Calculated properties

PoAsBr [P3m1] by PET-MAD-S 1.6+D3(BJ) (machine-learned potential) => VRH shear modulus G 18.39 GPa, Hill-averaged Young's modulus 47.11 GPa, single-crystal elastic constant C11 65.55 GPa, single-crystal elastic constant C12 19.46 GPa, single-crystal elastic constant C13 24.81 GPa, single-crystal elastic constant C33 53.47 GPa
monoclinic MnCoPd2Ni2 [No. 10] by PET-OMat-S (machine-learned potential) => VRH shear modulus G 64.13 GPa, Hill-averaged Young's modulus 171.0 GPa, Voigt-Reuss-Hill Poisson ratio ν_VRH 0.333, polycrystalline longitudinal sound velocity 5.173 km/s, aggregate shear-wave velocity VS 2.587 km/s, ΘD (elastic) 369.1 K
orthorhombic Co2AgNi2Al5 [No. 38] by PET-OMat-S (machine-learned potential) => VRH shear modulus G 65.45 GPa, Hill-averaged Young's modulus 171.2 GPa, Voigt-Reuss-Hill Poisson ratio ν_VRH 0.307, polycrystalline longitudinal sound velocity 6.144 km/s, aggregate shear-wave velocity VS 3.240 km/s, ΘD (elastic) 461.9 K
hexagonal Ti4PbC2Se [No. 187] by PET-OMat-S (machine-learned potential) => VRH shear modulus G 92.12 GPa, Hill-averaged Young's modulus 224.6 GPa, single-crystal elastic constant C11 261.7 GPa, single-crystal elastic constant C12 78.43 GPa, single-crystal elastic constant C13 64.75 GPa, single-crystal elastic constant C33 260.7 GPa
trigonal MoInO4 [No. 164] by PET-OMat-S (machine-learned potential) => VRH shear modulus G 15.83 GPa, Hill-averaged Young's modulus 40.78 GPa, single-crystal elastic constant C11 81.07 GPa, single-crystal elastic constant C12 39.45 GPa, single-crystal elastic constant C13 16.77 GPa, single-crystal elastic constant C33 29.48 GPa
Zr5Au3 [P4/mmm] by MACE-MPA-0 (machine-learned potential) => VRH shear modulus G 35.40 GPa, Hill-averaged Young's modulus 96.91 GPa, single-crystal elastic constant C11 185.9 GPa, single-crystal elastic constant C12 98.89 GPa, single-crystal elastic constant C13 117.8 GPa, single-crystal elastic constant C33 117.7 GPa
orthorhombic Ta3W2Mo [No. 65] by PET-MAD-S 1.6 (machine-learned potential) => VRH shear modulus G 61.01 GPa, Hill-averaged Young's modulus 164.6 GPa, Voigt-Reuss-Hill Poisson ratio ν_VRH 0.349, polycrystalline longitudinal sound velocity 3.986 km/s, aggregate shear-wave velocity VS 1.921 km/s, ΘD (elastic) 250.8 K
tetragonal Hf2MnFeIr2Al2 [No. 115] by r²SCAN+rVV10 (remark: doubtful) => VRH shear modulus G 66.43 GPa, Hill-averaged Young's modulus 177.2 GPa, single-crystal elastic constant C11 297.6 GPa, single-crystal elastic constant C12 77.63 GPa, single-crystal elastic constant C13 159.2 GPa, single-crystal elastic constant C33 213.2 GPa
tetragonal Tl2TiFCl4 [No. 123] by SevenNet-l3i5 (machine-learned potential) => VRH shear modulus G 8.24 GPa, Hill-averaged Young's modulus 21.46 GPa, single-crystal elastic constant C11 25.01 GPa, single-crystal elastic constant C12 5.97 GPa, single-crystal elastic constant C13 12.80 GPa, single-crystal elastic constant C33 73.85 GPa
CsBe4Sb3 [P4/mmm] by MACE-MPA-0 (machine-learned potential) => VRH shear modulus G 16.07 GPa, Hill-averaged Young's modulus 42.35 GPa, single-crystal elastic constant C11 76.21 GPa, single-crystal elastic constant C12 6.89 GPa, single-crystal elastic constant C13 30.59 GPa, single-crystal elastic constant C33 61.64 GPa
Ag4CuAuTa2Te8 [I-4m2] by PET-OMat-S (machine-learned potential) => VRH shear modulus G 9.03 GPa, Hill-averaged Young's modulus 23.73 GPa, single-crystal elastic constant C11 27.69 GPa, single-crystal elastic constant C12 20.82 GPa, single-crystal elastic constant C13 12.93 GPa, single-crystal elastic constant C33 42.76 GPa
tetragonal LaNb2Al4 [No. 139] by MACE-MPA-0 (machine-learned potential) => VRH shear modulus G 58.17 GPa, Hill-averaged Young's modulus 147.3 GPa, single-crystal elastic constant C11 165.0 GPa, single-crystal elastic constant C12 78.60 GPa, single-crystal elastic constant C13 64.05 GPa, single-crystal elastic constant C33 202.0 GPa
rhombohedral Ti2GaAl3 [No. 166] by r2SCAN meta-GGA => VRH shear modulus G 102.5 GPa, Hill-averaged Young's modulus 240.1 GPa, single-crystal elastic constant C11 258.5 GPa, single-crystal elastic constant C12 51.08 GPa, single-crystal elastic constant C13 54.66 GPa, single-crystal elastic constant C33 258.2 GPa
orthorhombic MgNb3Ir2NiIn2 [No. 38], at the lattice parameters of MgZr3Ir2NiIn2 by SevenNet-0 (machine-learned potential) (remark: doubtful: it relaxed to a cell whose proportions differ from the given one's by over 8%) => VRH shear modulus G 10.53 GPa, Hill-averaged Young's modulus 30.40 GPa, Voigt-Reuss-Hill Poisson ratio ν_VRH 0.443, polycrystalline longitudinal sound velocity 3.286 km/s, aggregate shear-wave velocity VS 1.052 km/s, ΘD (elastic) 133.8 K
cubic TiMnPtAl [No. 216] by PET-OMat-S (machine-learned potential) => VRH shear modulus G 104.1 GPa, Hill-averaged Young's modulus 264.3 GPa, single-crystal elastic constant C11 322.4 GPa, single-crystal elastic constant C12 125.0 GPa, single-crystal elastic constant C44 108.0 GPa, Voigt-Reuss-Hill Poisson ratio ν_VRH 0.269
tetragonal CaAuAs [No. 109] by PET-OMAD-S (machine-learned potential) => VRH shear modulus G 22.15 GPa, Hill-averaged Young's modulus 60.06 GPa, ΔE (vs. P-6m2 phase) 17.79 meV atom⁻¹, Voigt-Reuss-Hill Poisson ratio ν_VRH 0.356, polycrystalline longitudinal sound velocity 3.590 km/s, aggregate shear-wave velocity VS 1.699 km/s
Ga6Al2As5Sb3 [R3m] by PET-OMAD-S (machine-learned potential) => VRH shear modulus G 32.71 GPa, Hill-averaged Young's modulus 82.23 GPa, single-crystal elastic constant C11 103.4 GPa, single-crystal elastic constant C12 33.19 GPa, single-crystal elastic constant C13 30.04 GPa, single-crystal elastic constant C33 114.8 GPa
trigonal ytterbium oxyselenide [No. 164], at a pressure of 3 GPa by PET-OMat-S (machine-learned potential) => VRH shear modulus G 67.70 GPa, Hill-averaged Young's modulus 173.6 GPa, single-crystal elastic constant C11 214.5 GPa, single-crystal elastic constant C12 106.1 GPa, single-crystal elastic constant C13 84.62 GPa, single-crystal elastic constant C33 217.1 GPa
PtAgO2 [P2/m] by DFT (PBEsol) => VRH shear modulus G 35.98 GPa, Hill-averaged Young's modulus 99.62 GPa, Voigt-Reuss-Hill Poisson ratio ν_VRH 0.384, polycrystalline longitudinal sound velocity 4.289 km/s, aggregate shear-wave velocity VS 1.859 km/s
tetragonal V5MoFe4 [No. 123] by PET-OMat-S (machine-learned potential) => VRH shear modulus G 68.08 GPa, Hill-averaged Young's modulus 183.2 GPa, single-crystal elastic constant C11 280.8 GPa, single-crystal elastic constant C12 167.9 GPa, single-crystal elastic constant C13 143.8 GPa, single-crystal elastic constant C33 310.7 GPa
tetragonal V2Ir3Zn [No. 123] by PET-MAD-S 1.6 (machine-learned potential) => VRH shear modulus G 85.82 GPa, Hill-averaged Young's modulus 228.4 GPa, single-crystal elastic constant C11 348.3 GPa, single-crystal elastic constant C12 170.2 GPa, single-crystal elastic constant C13 170.5 GPa, single-crystal elastic constant C33 306.0 GPa
Mg2Sc6O [Fm-3m] by MACE-MPA-0 (machine-learned potential) => VRH shear modulus G 31.41 GPa, Hill-averaged Young's modulus 82.13 GPa, single-crystal elastic constant C11 86.48 GPa, single-crystal elastic constant C12 63.25 GPa, single-crystal elastic constant C44 59.53 GPa, Voigt-Reuss-Hill Poisson ratio ν_VRH 0.307
orthorhombic HfPtGe [No. 62], at the lattice parameters of WPtGe by PET-MAD-S 1.6 (machine-learned potential) => VRH shear modulus G 62.56 GPa, Hill-averaged Young's modulus 173.2 GPa, Voigt-Reuss-Hill Poisson ratio ν_VRH 0.384, polycrystalline longitudinal sound velocity 4.511 km/s, aggregate shear-wave velocity VS 1.957 km/s, ΘD (elastic) 266.1 K
orthorhombic Zr2BAs [No. 63] by PET-OMat-S (machine-learned potential) => VRH shear modulus G 57.57 GPa, Hill-averaged Young's modulus 148.2 GPa, Voigt-Reuss-Hill Poisson ratio ν_VRH 0.288, polycrystalline longitudinal sound velocity 5.422 km/s, aggregate shear-wave velocity VS 2.961 km/s, ΘD (elastic) 382.7 K
orthorhombic Na2AlF5 [No. 71] by PET-MAD-S 1.6 (machine-learned potential) => VRH shear modulus G 33.40 GPa, Hill-averaged Young's modulus 83.82 GPa, Voigt-Reuss-Hill Poisson ratio ν_VRH 0.255, polycrystalline longitudinal sound velocity 5.932 km/s, aggregate shear-wave velocity VS 3.402 km/s, ΘD (elastic) 490.4 K
Mg5RhCu [P4/mmm] by PET-OMAD-S (machine-learned potential) => VRH shear modulus G 26.54 GPa, Hill-averaged Young's modulus 69.01 GPa, single-crystal elastic constant C11 103.2 GPa, single-crystal elastic constant C12 22.74 GPa, single-crystal elastic constant C13 48.08 GPa, single-crystal elastic constant C33 73.62 GPa
triclinic Be2AlGaSi2As6 [No. 1] by MACE-MPA-0 (machine-learned potential) => VRH shear modulus G 37.33 GPa, Hill-averaged Young's modulus 95.79 GPa, Voigt-Reuss-Hill Poisson ratio ν_VRH 0.283, polycrystalline longitudinal sound velocity 5.469 km/s, aggregate shear-wave velocity VS 3.009 km/s, ΘD (elastic) 363.0 K
orthorhombic InAl2As3 [No. 44] by DFT-LDA => VRH shear modulus G 37.38 GPa, Hill-averaged Young's modulus 95.03 GPa, Voigt-Reuss-Hill Poisson ratio ν_VRH 0.271, hardness (Vickers, empirical estimate) 5.645 GPa, polycrystalline longitudinal sound velocity 5.111 km/s
Al4GaN5 [I-4] by PET-MAD-S 1.6 (machine-learned potential) => VRH shear modulus G 127.5 GPa, Hill-averaged Young's modulus 313.9 GPa, single-crystal elastic constant C11 331.0 GPa, single-crystal elastic constant C12 105.4 GPa, single-crystal elastic constant C13 145.5 GPa, single-crystal elastic constant C33 293.1 GPa
CdTe [P6422] by Stillinger-Weber (force field) => VRH shear modulus G 8.57 GPa, Hill-averaged Young's modulus 24.19 GPa, single-crystal elastic constant C11 55.51 GPa, single-crystal elastic constant C12 34.68 GPa, single-crystal elastic constant C13 39.59 GPa, single-crystal elastic constant C33 72.62 GPa; vs measured: CdTe (F-43m): shear modulus = 14.2 GPa; CdTe (zincblende, F-43m): Young's modulus = 37 GPa
rhombohedral scandium aluminate [No. 148] by MACE-MPA-0 (machine-learned potential) => VRH shear modulus G 96.32 GPa, Hill-averaged Young's modulus 239.6 GPa, single-crystal elastic constant C11 366.4 GPa, single-crystal elastic constant C12 155.2 GPa, single-crystal elastic constant C13 59.88 GPa, single-crystal elastic constant C33 209.9 GPa; vs measured: ScAlO3 (perovskite, Pnma): shear modulus = 140 GPa (isotropic aggregate)
Ca6Al2O [Fm-3m] by SevenNet-l3i5 (machine-learned potential) => VRH shear modulus G 15.16 GPa, Hill-averaged Young's modulus 39.27 GPa, single-crystal elastic constant C11 43.79 GPa, single-crystal elastic constant C12 26.17 GPa, single-crystal elastic constant C44 21.79 GPa, Voigt-Reuss-Hill Poisson ratio ν_VRH 0.296